compound & symmetry & system & functional & remark & result \\
\hline
T-phase (P4mm) PbTiO3 (001) layer between two grounded Au (001) contacts & - & 17 cation planes, PbO termination, gold (fcc) strained to fit the film, abrupt single-domain model, counting from the interface P is directed away from & r2SCAN+rVV10 & not checked against measurements; the electrode is strained by up to 5.7% & out-of-plane polar displacement of cations relative to anions in cation layer 7 0.31 Å; out-of-plane polar displacement of cations relative to anions in cation layer 8 0.25 Å; out-of-plane polar displacement of cations relative to anions in cation layer 9 0.31 Å; out-of-plane polar displacement of cations relative to anions in cation layer 10 0.25 Å; out-of-plane polar displacement of cations relative to anions in cation layer 11 0.31 Å; out-of-plane polar displacement of cations relative to anions in cation layer 12 0.25 Å \\
α-cristobalite SiO2(101) with 4.9 single silanols per nm² & - & band of the antisymmetric Mo-Cl stretch of Cl bonded to Mo (one mode per cell) at the reacting site after the step O-MoCl4* + AlEt3 → O-MoEtCl3* + AlEt2Cl (earlier: MoCl5 binds at O-H and loses Cl as HCl), 1.6 nm² cell & PBEsol & another conformer than in r2SCAN+rVV10; the product may have lower forms & mean internuclear distance r of the bonds taking part in the stretch 2.278 Å \\
nickel monosilicide & Pnma, no. 62 & pair of carbon atoms substituting for nickel in off-center positions, MnP type structure, 96-site supercell, 2.78 Å apart, on lattice sites 2.65 Å apart, sharing no host neighbours, one C beside 3 Si and 1 Ni, one C beside 4 Si & PBEsol on rescaled r2SCAN geometries & not checked against measurements; may include binding to the vacancy beside C; the interaction reaches far, so further shells and periodic images may matter & pair binding energy (positive when binding is favorable) 0.688 eV \\
polar Pca2₁ phase of HfO2 with 3.12 cat.% Mg and 3.12 cat.% W & - & no applied stress, Hf30MgWO64 quasirandom supercell (one configuration), homogeneous reversal via polar-spacer layer interchange & r2SCAN+rVV10 & not checked against measurements & ferroelectric switching barrier 70.7 meV per formula unit; energy of the polarization-reversed state with respect to the starting state, for a fixed dopant arrangement -1.1 meV per formula unit; half of the polarisation reversal 2P_s along the c-axis 53.4 μC cm⁻² \\
N on C's site near the interface of nitrided SiO2 on the polar faces of 4H-SiC & - & 1.4 Å into the 4H-SiC from interface 1, the Si face, (0001), of 4H-SiC against nitrided SiO2 & HSE06 & one site in one model; one charge is only metastable; this method missed its lab check & Et − Ev (+1/0), 4H-SiC 3.39 eV \\
interstitial Si near the interface of SiO2 on Si(001) (model 3) & - & in a-SiO2, 2.3 Å from interface 1, nearest neighbours 2 O + 2 Si (q = +2) and 3 Si (q = -2) & HSE06 & one site in one model; one charge is only metastable; includes a wider rearrangement of the stack; the defect moves or rebonds away from this site; not converged with the cell's size; its depth differs with its charge; this method missed its lab check & thermodynamic transition level ε(+1/0) relative to the valence band maximum of amorphous SiO2 1.83 eV; depth of the (+1/0) defect level below the conduction band edge of amorphous SiO2 5.64 eV; Fermi energy relative to the Si VBM at which charge states 0 and -1 are equally stable 2.73 eV; thermodynamic transition level (0/-1), energy below the conduction band minimum of Si -1.60 eV; thermodynamic transition level ε(0/-1) relative to the valence band maximum of amorphous SiO2 6.18 eV; depth of the (0/-1) defect level below the conduction band edge of amorphous SiO2 1.30 eV \\
gas-phase abstraction reaction of Br atoms with Si(CH3)4 to give Si(CH2)(CH3)3 and HBr & - & - & collision-limit rate theory on ωB97M-V//ωB97X-D3(BJ) & no saddle was found, and the real rate may be far lower & log10 rate constant (upper bound, cm3 molecule-1 s-1, 100 °C, high-P limit) -15.9; log10 rate constant (upper bound, cm3 molecule-1 s-1, 200 °C, high-P limit) -13.9; log10 rate constant (upper bound, cm3 molecule-1 s-1, 300 °C, high-P limit) -12.6; log10 rate constant (upper bound, cm3 molecule-1 s-1, 400 °C, high-P limit) -11.6 \\
F_O in amorphous In-Ga-Zn-O (In:Ga:Zn = 2:1:3) & - & O site, originally CN = 4 with r(Zn–O) = 1.94, 1.97 Å and r(In–O) = 2.12, 2.27 Å & DD-PBE0 & a learned potential made the glass; not checked against measurements; one site in one model & Fermi level, counted upwards from the conduction band minimum, at which the ion takes two electrons and parts into a neutral O vacancy and a distant ion (charge +1) 0.20 eV \\
amorphous multicomponent oxide with In, Ga and Zn cations in a mole ratio of 4:2:3 & - & O atom (of a hydroxyl; neighbours Zn at 1.99 Å (which has 4 O), In at 2.24 Å (4 O), In at 2.44 Å (6 O); H at 0.973 Å; 0.97 Å from the defect) at interstitial H (charge -1; as a hydroxyl; nearest metals Zn at 2.4 Å, In at 2.7 Å, In at 2.8 Å, In at 2.8 Å and Ga at 3.4 Å) & HSE06 on r2SCAN geometries & such values missed their lab check; a learned potential made the glass; it may ionize in a larger cell; metals trap two of the electrons, and in HSE06 such forms are almost never as stable as charge +1; includes a lasting rearrangement of the glass & ¹⁷O quadrupolar coupling constant C_Q -6.25 MHz; EFG asymmetry parameter η 0.38 \\
amorphous Ga2O3 & - & Ga atom (bonded to 5 O; 2.43 Å from the defect) at an O vacancy holding one H (charge +1; as H on metal; the missing O was bonded to 3 Ga; nearest metals Ga at 1.8 Å, Ga at 2.1 Å, Ga at 2.4 Å, Ga at 3.2 Å and Ga at 3.5 Å) & r2SCAN & not checked against measurements; a learned potential made the glass; without the cell's charged background, about 0.2 eV higher per unit of positive charge; with the core hole its sign may differ & initial-state Ga 1s core-level binding energy shift relative to the Ga average in the defect-free film 0.62 eV; initial-state Ga 1s core-level binding energy shift relative to the same atom in the defect-free structure 0.20 eV \\
hydroxylated h-La2O3(0001) (10.0 OH nm⁻²) & - & band of the O-H stretch of OH bonded to three La (one mode per cell) at the reacting site after the step O-H* + HfCl4 → O-HfCl3* + HCl, 1.2 nm² surface cell & PBEsol & not checked against measurements; one of several forms of this termination; the product may have lower forms; rough, from few k-points & sum of the two in-plane components of the infrared intensity per cell 42 km/mol \\
reaction Mo(CH2CHCH2)Cp(CO)2* → Mo(CH2CHCH)Cp(CO)2* + H* on Mo(110) precovered with 4.6 O per nm² & - & supercell area of 1.75 nm² & harmonic transition-state theory on r2SCAN+rVV10//rev-vdW-DF2 & the same calculation in rev-vdW-DF2 missed its lab check on clean surfaces' barriers; may be too fast, as any rise to the separated fragments isn't counted & log10 kf(200 °C) in s⁻¹ 9.4; log10 kf(300 °C) in s⁻¹ 10.0; log10 kf(400 °C) in s⁻¹ 10.5 \\
bulk ScF3 & Pm-3m & etch reaction ScF3(s) + NH3(g) → ScF2(NH2)(g) + HF(g) & rev-vdW-DF2//r2SCAN+rVV10 & only r2SCAN+rVV10 has a lab check's verdict & overall reaction energy, normalised to the number of atoms removed 4.51 eV \\
MFM capacitor at V = 0 (film: Pca21 Hf0.5Zr0.5O2 (001), both electrodes: W (110)) & - & 8 cation planes thick, ordered alloy, bcc W strained to fit the film, abrupt single-domain model, polarization counted from cubic fluorite, with Sc in place of all the outermost cations and 1/2 O removed for each outermost cation at its top interface, polarized away from the top interface, planes counted from the interface that the polarization points away from & r2SCAN+rVV10 & not checked against measurements & average Bader charge of the cations in cation plane 1 1.99 e; average Bader charge of the cations in cation plane 2 2.66 e; average Bader charge of the cations in cation plane 3 2.67 e; average Bader charge of the cations in cation plane 4 2.67 e; average Bader charge of the cations in cation plane 5 2.67 e; average Bader charge of the cations in cation plane 6 2.67 e \\
Be-doped rock-salt MgO (4 Be replacing Mg in 16 formula units) & - & one quasirandom cell, (111) film pseudomorphic on NbN, P1 space group, pseudocubic axes ordered a ≤ b ≤ c & r2SCAN+rVV10 & not checked against measurements; the rock-salt cell is probably only metastable; the rock-salt cell is far from its ideal form; for one orientation of the dopants; the film keeps a shear from its dopants' order; includes local shifts around the defects & ionic contribution to the polarization based on formal charges 33.9 μC cm⁻² \\
amorphous silicon oxycarbide with 9% C and no H (modelled as Si42C10O64) & - & reaction Si-C + CH3OH → Si-OCH3 + H-C of one molecule with one Si-C bond, at one 1.97 Å bond picked for a low product, with the attacked Si bonded to 3 O and 1 C, and the leaving C to 4 Si at angles of 100°, 110° and 111° to the bond & PBE0-D3(BJ) on r2SCAN+rVV10 geometries & barely checked against measurements; the glass is a bond-switching model; other bonds change too; probably about 0.2 eV too low, to judge by coupled cluster on molecules; the highest of 3 saddles; the H passes by way of another atom; a higher saddle may lie on the way & ΔE‡ (relative to the separated gas molecule and glass) 1.02 eV; activation barrier ΔE‡ referenced to the molecule's most stable precursor state at the bond 1.59 eV \\
ZB GaN containing 4.17% lithium and 8.33% hafnium (cation basis) & - & unstressed, disorder represented by a single Ga42Hf4Li2N48 quasirandom cell & r2SCAN+rVV10 & - & mean Bader net atomic charge on gallium 1.64 e; mean Bader net atomic charge on lithium 0.87 e; mean Bader net atomic charge on hafnium 2.31 e; mean Bader net atomic charge on nitrogen -1.67 e \\
clean Ir(111) & - & ordered monolayer of the phosphonic acid C8H19O3P (R-PO(OH)2 → RPO3* + H2, R = octyl), 3.93 molecules/nm², 1 per cell & BEEF-vdW on rev-vdW-DF2 geometries & not checked against measurements & φ (uncoated substrate) 5.71 eV \\
4H-silicon carbide & P63mc, no. 186 & Cu_{Si}, 4H structure, h site of the Si sublattice, defect charge -2, 1 unpaired e⁻, scattering by free carriers omitted, mean over directions & HSE06 (partly with r2SCAN force constants) + T-matrix and Boltzmann transport & the same calculation in r2SCAN missed its lab check on dopants that give free carriers; the defect's scattering is probably a little low; leaves out scattering by the defect's spin or reorientation; rough, as it's largely extrapolated to long waves; rough, as its electronic state depends on the k-points & κph (T = 300 K, n_def = 1 × 10²¹ cm⁻³) 58.0 W/m-K \\
zinc telluride & - & N_{Te}, in the q = -1 charge state & HSE06 (partly with r2SCAN force constants) + T-matrix & not checked against measurements; the defect's scattering is probably a little low; a charged defect's resonance can depend on the cell's size & frequency of the lowest phonon-scattering resonance, sharp or broad, determined from scattering phase shifts 2.4 THz \\
the reaction CH2CH* → CH2* + CH* on Al-terminated D023-ZrAl3(110) & - & - & RPBE//rev-vdW-DF2 & - & ETS − EIS, with the adsorbed reactant as initial state 1.44 eV \\
interstitial O near the interface of SiO2 on Si0.5Ge0.5(001) strained to Si & - & 0.8 Å into the Si0.5Ge0.5 from interface 2, bonded to 2 Si at charge 0, bonded to 2 Si at charge -2 & HSE06 & one site in one model; the defect moves or rebonds away from this site; not converged with the cell's size; its depth differs with its charge; this method missed its lab check & effective U for charge state -1 -2.37 eV \\
hydroxylated α-Al2O3(0001), with 15.3 bridging OH per nm² & - & C atom (in a molecule with no bond to the surface; bonded to 3 H and C; one of 2 alike) of intact adsorbed tricarbonyl(2,3-dimethylbutadiene)ruthenium, coverage 0.73 per nm² & r2SCAN ΔSCF on r2SCAN+rVV10 geometries & its lab check passed, but had no case like this & C 1s BE (vs. E_vac of the adsorbate-free surface, one-point calibration to experiment) 289.25 eV \\
clean monoclinic ZrO2(-111) substrate after Br2 adsorption & - & coverage 0.75 per nm², reacted: split into Br (on Zr) and Br (on O and Zr), 1 Br-Br bond opened & HSE06-D3//r2SCAN+rVV10 & not checked against measurements; other products may be lower & reactive chemisorption energy, gas-phase reference (negative = exothermic) -1.23 eV \\